Simulation summary

With r²SCAN+rVV10//rev-vdW-DF2, we obtain for CC(O)CO* → CC(C)O* + O* on Mo(111) (remark: not checked against measurements) a reaction energy with each species adsorbed separately of -0.88 eV. Calculations on the reaction O-H* + Mo(NMe2)4 → O-Mo(NMe2)3* + HNMe2 (Mo(NMe2)4 = tetrakis(dimethylamido)molybdenum) on methylated a-SiO2 (SiOCH model) with 2.8 Si-CH3 and 1.4 OH per nm² (1.45 nm² cell) with HSE06-D3(BJ)//r²SCAN+rVV10 (remark: not checked against measurements; its electronic state is in doubt; one patch of a glass that a learned potential made; the slab may have a lower form) yield a reaction energy to the adsorbed products, relative to the separated reactants of -1.34 eV and an E_des of the gaseous product of 0.41 eV. With optB88-vdW//rev-vdW-DF2, we obtain for the fragmentation of adsorbed SiF3CH3 into CH3 and SiF3 adspecies on Si-terminated t-WSi2(112) (remark: not checked against measurements) a reaction energy with each species adsorbed separately of -0.91 eV. With rev-vdW-DF2, we obtain for the reaction CH3C(C)C(CH3)CHO* → CH3C(C)C(CH3)CO* + H* on Ru(10-15) (remark: not checked against measurements) a reaction energy with each species adsorbed separately of -0.44 eV. Calculations on the reaction [C6H4N3]* + MoO2Cl2 → Cl* + [C6H4N3]MoO2Cl* at a full inhibitor layer of benzotriazole (bound by benzotriazole → C6H4N3* + ½ H2; 5.0 per nm²), less one molecule per cell, on clean TiN(100) surface (1.78 nm² cell) with rev-vdW-DF2//r²SCAN+rVV10 (remark: not checked against measurements) yield a reaction energy to the adsorbed products, relative to the separated reactants of 0.19 eV. Calculations on W(OH)* + H* → W* + H2O* on W(110) with optB88-vdW//rev-vdW-DF2 (remark: this method puts whole depositions too far uphill) yield a reaction energy with each species adsorbed separately of 1.45 eV. Calculations on the reaction AlHMe2 → AlHMe* + Me* (AlHMe2 = hydridodimethylaluminium) on bare Cu(111) slab (0.88 nm² cell) with RPBE//r²SCAN+rVV10 (remark: not checked against measurements) yield a reaction energy to the adsorbed products, relative to the separated reactants of -0.03 eV. With r²SCAN+rVV10//rev-vdW-DF2, we obtain for the reaction Ir(EtCp)(chd)* → Ir(chd)* + (EtCp)* on Ir(111) (chd: 1,3-cyclohexadiene) (remark: this method puts whole depositions too far uphill) a reaction energy with each species adsorbed separately of -3.12 eV. Calculations on SiCl3* → SiCl2* + Cl* on Ni(111) with r²SCAN+rVV10//rev-vdW-DF2 (remark: not checked against measurements) yield a reaction energy with each species adsorbed separately of -0.83 eV. With optB88-vdW//r²SCAN+rVV10, we obtain for the reaction N-H* + Si3H8 → N-SiH2(SiH3)* + SiH4 on a-Si2N2O surface with 1.7 NH2 nm⁻², 3.4 OH nm⁻² and 3.4 NH nm⁻² (1.18 nm² cell) (remark: not checked against measurements; its edge-sharing tetrahedra may be unusually reactive; one patch of a glass that a learned potential made; the slab has a lower form) a reaction energy to the adsorbed products, relative to the separated reactants of -0.91 eV, a reaction energy including product desorption, relative to the separated reactants of -0.56 eV and an E_des of the gaseous product of 0.35 eV. With r²SCAN+rVV10, we obtain for the reaction N-H* + SiMe3(NMe2) → N-SiMe3* + HNMe2 (SiMe3(NMe2) = (dimethylamino)trimethylsilane) on β-Si3N4(0001) with a mixed termination of Si-H at 6.0 nm⁻² and NH at 6.0 nm⁻² (1.50 nm² cell) (remark: not checked against measurements) a reaction energy to the adsorbed products, relative to the separated reactants of -0.03 eV, a reaction energy including product desorption, relative to the separated reactants of 0.30 eV and an E_des of the gaseous product of 0.33 eV. Calculations on the etch step F2(g) → F (on a further H) + F (on a further Si), with the surface's Si-H parted, which frees HF (the first reaction of F2 near the Si-H end group's bond of (*Si)3SiH) on Si(111) with a full layer of H, one on each top Si atom (1.15 nm² cell) with r²SCAN+rVV10 (remark: not checked against measurements) yield a reaction energy from the separated reactants to the product of -6.79 eV. With RPBE//rev-vdW-DF2, we obtain for the fragmentation of surface-bound SiClN(C(CH3)(NCH(CH3)2))(CH(CH3)2) into surface-bound SiN(C(CH3)(NCH(CH3)2))(CH(CH3)2) and one Cl adatom on silicon-terminated CoSi2(111) (remark: not checked against measurements) a reaction energy with each species adsorbed separately of -0.48 eV. With optB88-vdW//rev-vdW-DF2, we obtain for the surface reaction AlClI2_ads → AlClI_ads + I_ads on CoAl(110), Al/Co termination (remark: this method puts whole depositions too far uphill; an adsorbate has partly split; a bond is so stretched that an adsorbate may be little more than its pieces) a reaction energy with each species adsorbed separately of -0.47 eV. Calculations on the reaction 2 Bi (top layer) → Bi2(g) + a dimer vacancy (desorption of a group V dimer) at the two atoms of one dimer (bare Bi and bare Bi) on clean Si(001)-2×1, strained by −3.0% in its plane, with its top layer of Bi (2.22 nm² cell) with rev-vdW-DF2//r²SCAN+rVV10 (remark: not checked against measurements; for the first to leave a perfect terrace; its electronic state is in doubt) yield a ΔE_rxn (separated products) of 1.79 eV. Calculations on the reaction Al(CH3CH(CH2)CH3)3Br* + ScBr2* → Al(CH3CH(CH2)CH3)2Br* + Sc(CH3CH(CH2)CH3)Br2* on Al/Sc-terminated Al3Sc(111) with optB88-vdW//rev-vdW-DF2 (remark: this method puts whole depositions too far uphill) yield a reaction energy with each species adsorbed separately of -0.73 eV. With optB88-vdW//rev-vdW-DF2, we obtain for the reaction Mo((CH3)3CN)2(CH3NCH2)(N(CH3)2)* → Mo((CH3)3CN)2(N(CH3)2)* + CH3NCH2* on Si-terminated tetragonal MoSi2(112) (remark: this method puts whole depositions too far uphill) a reaction energy with each species adsorbed separately of -1.16 eV. Calculations on the reaction HfCp(NMe2)3 → HfCp(NMe2)3* (between the inhibitors; HfCp(NMe2)3 = (cyclopentadienyl)tris(dimethylamido)hafnium) at a full inhibitor layer of 1,3-dimethylimidazol-2-ylidene (bound by IMe + H* → C5H9N2*; 0.8 per nm²) on amorphous HfO2 with 6.7 OH per nm² (1.19 nm² cell) with ωB97M-V//r²SCAN+rVV10 (remark: not checked against measurements; one patch of a glass that a learned potential made) yield a reaction energy to the adsorbed products, relative to the separated reactants of -2.11 eV. With rev-vdW-DF2, we obtain for the reaction SiH* → H* + Si* on Ru/Si-terminated CsCl-type RuSi(110) (remark: not checked against measurements) a reaction energy with each species adsorbed separately of 0.17 eV. With r²SCAN+rVV10, we obtain for the etch step *PtCl2 + *Cl → PtCl3(g) (the Pt is an adatom, and takes Cl from the terrace) on Pt(111) + 3.7 Cl nm⁻² (terrace) (1.07 nm² cell) (remark: not checked against measurements; its electronic state is in doubt) a reaction energy to the adsorbed products, before desorption of -0.09 eV and an energy change to the adsorbed product in its lowest-energy binding mode found of -0.15 eV.